Computed values

formula	space group	case	functional	remark	result
amorphous InGaZnO4 of low density (5.24 g/cm³)	-	O atom (bonded to 2 In and 1 Zn; 3.30 Å from the defect) at an O vacancy holding one H (charge -1; as H on metal; the missing O was bonded to 2 Ga and 1 Zn; nearest metals Zn at 1.5 Å, Ga at 1.7 Å, Ga at 2.1 Å, In at 3.3 Å and In at 3.8 Å)	r2SCAN meta-GGA	such values missed their lab check; a learned potential made the glass; metals trap two of the electrons, and in HSE06 such forms are almost never as stable as charge +1	¹⁷O quadrupole coupling constant (C_Q) 3.61 MHz; quadrupolar asymmetry 0.57
free-standing HfO$_2$ slab (parent phase: polar orthorhombic Pca21, orientation: (111), cation layers: 3)	-	polar axis along c, 4 × (O → 2 F) per face per 45 Å² cell, face polarity as cut	r²SCAN+rVV10	not checked against measurements; the film left that phase as it relaxed, and what it became depends on the search	⟨d$_M$–O⟩ for μ_3-O at the positive polar surface 2.11 Å; average q$_{Bader}$ of O bound to 3 cations (P+ face) -1.30 e; ⟨d$_M$–O⟩ for μ_4-O at the positive polar surface 2.18 Å; average q$_{Bader}$ of O bound to 4 cations (P+ face) -1.33 e
reactant complex of the gas-phase reaction Si(CH3)2(N(CH3)2)2 + HOSiH2OSiH2OH → Si(CH3)2(N(CH3)2)(OSiH2OSiH2OH) + HN(CH3)2	-	singlet; path: proton relay through the neighboring OH; second reactant: a molecular model of a pair of neighbouring silanols; surface modeled: silica	ωB97X-D3(BJ)	-	Si–N separation for the bond that undergoes scission in the reaction 1.75 Å; Si–N Mayer BO (bond cleaved in the reaction) 0.97; H–O separation for the bond that undergoes scission in the reaction 0.99 Å; H–O Mayer BO (bond cleaved in the reaction) 0.86; Si-O bond distance (bond that forms during the reaction) 3.91 Å; bond order (Mayer) of the Si–O bond formed on going from reactants to products 0.00
aqueous complex formation ([Co(H$_2$O)$_6$]^2+ + CH$_2$N$_5$^- = [Co(CH$_2$N$_5$)(H$_2$O)$_5$]^+ + H$_2$O)	-	ligand, in any protonation state: 5-aminotetrazolate	ωB97M-V/SMD//B3LYP-D4 with 12 explicit outer waters	this method missed its lab check; the method's mean absolute error on like measurements is 1.8 log units	log₁₀ K$_{bind}$ (25 °C) 6.2; standard Gibbs free energy of reaction at 25 °C -35.5 kJ mol⁻¹
Si	-	boron–lithium defect pair (B$_\text{Si}$–Li$_\text{i}$), ground-state structure at each charge state q	HSE06 hybrid DFT	-	V$_{rel}$ (q = 0) -11.7 Å3; strain derivative of the formation energy in charge state 0 under tensile biaxial strain in the (001) plane 90 meV/%; lowest slope of formation energy vs. tensile strain among defect orientations, uniaxial stress along [110], charge 0 35 meV/%; rate of change of the formation energy with uniaxial-stress tensile strain along [110], q = 0, highest value over orientations 50 meV/%
gaseous VOF⁻	-	quartet, anion of: fluorooxovanadium	ωB97X-D3(BJ)	-	zero-point energy correction 0.102 eV
bare C54-TiSi2(001)	-	tricarbonyl(trimethylenemethane)ruthenium adsorbed on a full inhibitor layer of butanal (bound by butanal → C4H7O* + H*; 3.8 per nm²), 1.57 nm² cell	transition-state theory on optB88-vdW//r²SCAN+rVV10	not checked against measurements; the inhibitors move aside, over an unknown barrier; the slab has a lower form; with estimated vibrations	Arrhenius activation energy of molecular desorption at 250 °C 0.79 eV; decadic logarithm of the molecular desorption rate constant in s⁻¹ at 150 °C 8.1; decadic logarithm of the molecular desorption rate constant in s⁻¹ at 250 °C 10.0; decadic logarithm of the molecular desorption rate constant in s⁻¹ at 350 °C 11.2
Co	P6$_3$/mmc	(0001) cleavage through a layer of interstitial N, nitrogen sheet concentration 4.78/nm², equivalent to 1 in every 4 primitive planar cells, neutral supercell, split at an interlayer distance of 1.98 Å	DFT (PBEsol)	-	energy per unit area to pull the two half-crystals rigidly apart by 0.25 Å 0.485 J/m²; energy per unit area to pull the two half-crystals rigidly apart by 0.45 Å 1.212 J/m²; energy per unit area to pull the two half-crystals rigidly apart by 0.49 Å 1.366 J/m²; energy per unit area to pull the two half-crystals rigidly apart by 0.65 Å 1.978 J/m²; energy per unit area to pull the two half-crystals rigidly apart by 0.9 Å 2.816 J/m²; energy per unit area to pull the two half-crystals rigidly apart by 1.4 Å 3.907 J/m²
anatase TiO$_2$ supercell of 16 formula units with 1 La substituting for Ti and 1 F for O	-	Pm-symmetry configuration, lowest in energy of those found, stress σ = 0	r²SCAN+rVV10	not checked against measurements	average length of the bonds to titanium 1.937 Å; shortest Ti–ligand distance 1.723 Å; effective CN of Ti atoms 5.7; maximum atomic displacement of Ti relative to its ideal position 0.29 Å; average length of the bonds to lanthanum 2.342 Å; shortest La–ligand distance 2.288 Å
free-standing ZrO$_2$ slab (parent phase: polar orthorhombic Pca21, orientation: (001), cation layers: 3)	-	polarization along c, 1 OH⁻ adsorbed on the positive surface and 1 H⁺ on the negative surface per 27 Å² cell	r²SCAN+rVV10	not checked against measurements	mean M–(μ_2-O) bond distance on the face with negative bound charge 2.01 Å; mean atoms-in-molecules (AIM) charge per O atom bonded to 2 cations at the negative (P−) polar face -1.24 e; mean M–(μ_3-O) bond distance on the face with negative bound charge 2.17 Å; mean atoms-in-molecules (AIM) charge per O atom bonded to 3 cations at the negative (P−) polar face -1.35 e; mean M–(μ_4-O) bond distance on the face with negative bound charge 2.16 Å; mean atoms-in-molecules (AIM) charge per O atom bonded to 4 cations at the negative (P−) polar face -1.33 e
AlN(0001), with NH2 on three in four of the top Al atoms and NH3 on the rest	-	reaction N-H* + HfCp(NMe2)3 → N-Hf(NMe2)3* + CpH (HfCp(NMe2)3 = (cyclopentadienyl)tris(dimethylamido)hafnium), 1.00 nm² cell, gas at 10 Pa	transition-state theory on HSE06-D3(BJ)//r²SCAN+rVV10	r2SCAN+rVV10 missed its lab check on sticking probabilities; a lower path may exist; other bonds change too; the polar slab has an unscreened field; with estimated vibrations	log₁₀ of the net reaction rate per surface site (s⁻¹) at 150 °C, side reactions ignored -34.4; log₁₀ of the net reaction rate per surface site (s⁻¹) at 250 °C, side reactions ignored -28.7; log₁₀ of the net reaction rate per surface site (s⁻¹) at 350 °C, side reactions ignored -24.8; log₁₀ of the net reaction rate per surface site (s⁻¹) at 450 °C, side reactions ignored -21.9
the gas-phase ligand exchange IrF6 + AlH3 → IrHF5 + AlH2F	-	-	ωB97M-V//ωB97X-D3(BJ)	not checked against measurements; strong spin-orbit coupling is left out	H(products) − H(reactants) at 298 K -203.9 kJ mol⁻¹; ΔG$_r$ at 1 bar and 100 °C -220.8 kJ mol⁻¹; ΔG$_r$ at 1 bar and 200 °C -224.8 kJ mol⁻¹; ΔG$_r$ at 1 bar and 300 °C -228.7 kJ mol⁻¹; ΔG$_r$ at 1 bar and 400 °C -232.6 kJ mol⁻¹
indium arsenide (InAs)	-	chlorine replacing arsenic (Cl$_\text{As}$), q = +2, defect density 1×10²⁰ cm⁻³, without phonon-carrier scattering	HSE06 (partly with r²SCAN force constants) + T-matrix and Boltzmann transport	the same calculation in r2SCAN missed its lab check on dopants that give free carriers	average phonon-defect scattering rate at 0.5 THz due to the mass difference only 0.0064 ns⁻¹; average phonon-defect scattering rate at 1 THz due to the mass difference only 0.13 ns⁻¹; average phonon-defect scattering rate at 1.5 THz due to the mass difference only 1.5 ns⁻¹; average phonon-defect scattering rate at 2 THz due to the mass difference only 3.7 ns⁻¹
pristine Ru(0001)	-	bis(dimethylamino)dimethylsilane adsorbed, 1.01 nm² slab cell, gas phase at 10 Pa	transition-state theory on rev-vdW-DF2//r²SCAN+rVV10	this method missed its lab check on desorption	log10(θ) at adsorption-desorption equilibrium for the intact molecule, 250 °C, reactions ignored -1.1
porous organosilica glass (SiCOH) with Me/Si = 2/3 (simulation cell: Si$_{27}$C$_{18}$O$_{45}$H$_{54}$)	-	one H2 molecule, single-cell bottleneck, center-to-nearest-atom distance 2.77 Å in the pristine glass, closest gas–glass approach 2.72 Å between H and H	r²SCAN+rVV10	the glass is a bond-switching model; the top is approximate, as no saddle converged	diffusion jump length λ 3.5 Å; maximum net displacement of a glass atom in the jump over the barrier 0.2 Å; diffusion barrier of that individual hop from its less stable site, with coarser settings 0.01 eV; barrier height of that single hop above the lower of its two minima, at coarser numerical settings 0.02 eV
gas-phase reaction e + HfCl$_2$(OH) → OH⁺ + HfCl$_2$ + 2e	-	-	PBE0-D3(BJ)//ωB97X-D3(BJ)	not checked against measurements	thermodynamic threshold (T = 0 K) 18.61 eV